First-principles data

Task: estimate the MS-PBEl result for the (10-11) surface of Ir2PdSn4 [R-3m] (10.8 Å film) (remark: doubtful: it includes the strain energy of another functional's geometry).
Answer: surface energy 0.99 J/m2

Q: What does r2SCAN+SOC give for PtRh₂V(100) [Ama2, no. 40] (8.6 Å thin film) (remark: doubtful: it includes the strain energy of another functional's geometry)?
A: The surface energy is 2.31 J/m2.

Q: What does HSE give for a neutral aluminum antisite on the sodium site (Al_Na) in AlNaSe₂ [I4̄2d, no. 122] (32-atom host supercell, chemical potentials taken from the elemental phases)?
A: The formation energy is 3.13 eV.

Q: What does r²SCAN give for a neutral vacant titanium site (Va_Ti) in G-phase Al₁₆Ni₇Ti₆ (29-atom host supercell, chemical potentials taken from the elemental phases)?
A: The formation energy is 2.80 eV.

Task: estimate the r²SCAN result for a (100) film of CuZn2Al (about 9 Å thick (on the ordered crystal's own axes), with Au for the outermost Al) (remark: doubtful).
Answer: density of states within about 0.2 eV of the Fermi level 0.268 states/eV per atom

Task: estimate the BLYP result for In substituting for Au in PdAuO2 [P63/mmc] (1 in 8) (remark: doubtful: it includes the strain energy of another functional's geometry).
Answer: substitution energy -1.05 eV

Task: estimate the HSEsol result for the (10-10) surface of ZrGe2O6 [P-31m] (12.7 Å film) (remark: doubtful: it includes the strain energy of another functional's geometry).
Answer: surface energy 1.77 J/m2

Task: estimate the PET-OMat-S (machine-learned potential) result for a neutral platinum antisite on the niobium site (Pt_Nb) in Pd₂Pt₅Nb [I4/mmm, no. 139] (32-atom host supercell, chemical potentials taken from the elemental phases).
Answer: formation energy 2.66 eV